{"formula": "orthorhombic lanthanum yttriate", "case": "P = 9 GPa", "xc": "B3LYP", "calculated direct gap E_g,dir [eV]": 6.701}
{"formula": "tetragonal zinc orthosilicate", "sg": "I-42m", "xc": "DFT (r2SCAN)", "min. optical phonon freq. at Γ (imag. as negative) [cm-1]": 144.1, "average ε_∞": 3.033, "static refractive index n(0) averaged over directions": 1.742, "Δn (n_e − n_o)": -0.011, "experiment": "Zn2SiO4 (willemite): refractive index 1.691 (natural mineral); Zn2SiO4 (β): size of the birefringence 0.009 (at 589 nm)"}
{"formula": "trigonal B3P2N", "sg": "P3m1", "xc": "DFT-PBEsol", "formation enthalpy [eV/atom]": -0.34}
{"formula": "rhombohedral In5As4Sb", "sg": "R3m", "xc": "revTPSS", "remark": "doubtful: it includes the strain energy of another functional's geometry", "formation enthalpy [eV/atom]": -0.13}
{"formula": "orthorhombic VIn3O4", "sg": "Imm2", "xc": "DFT (LDA)", "formation enthalpy [eV/atom]": -1.67}
{"formula": "hcp Ir", "sg": "P63/mmc", "case": "+2.4% biaxial strain in the (11-20) plane", "xc": "optB88-vdW", "remark": "without LO-TO splitting", "highest Γ-point phonon frequency [cm-1]": 164}
{"formula": "Na2HgBi", "sg": "Cmcm", "case": "on the lattice of Na2AuBi", "xc": "DFT (r2SCAN)", "remark": "doubtful", "average DOS within approximately ±0.2 eV of the Fermi level [states/eV per atom]": 0.372}
{"formula": "tetragonal SnInAg2Ba", "sg": "I-4m2", "xc": "DFT (r2SCAN)", "ab-plane electron-phonon resistivity at room temperature [micro-ohm cm]": 20.83, "phonon resistivity ρ_ph parallel to c at room temperature [micro-ohm cm]": 49.79, "EPC constant λ": 0.588, "electronic mean free path at room temperature [nm]": 5.811}